First-principles data

N on B's site in h-BN (P63/mmc) (at the measured lattice, charge -1, spin 1/2, about Cs symmetry, nucleus: B with 3 N at 1.42 to 1.45 Å, 5.25 Å from the atom with the most spin, mean of 2 alike) was studied in r2SCAN on HSE06 geometries (remark: a lower, rearranged state exists), where its boron-11 quadrupole coupling constant (QCC) equals 3.73 MHz and its Voronoi atomic spin population ρ equals 0.003 electrons.